{"formula": "rhombohedral Cr₂O₃", "sg": "R3̄c, #167", "xc": "r²SCAN", "remark": "doubtful", "electron effective mass [m_e]": 2.43}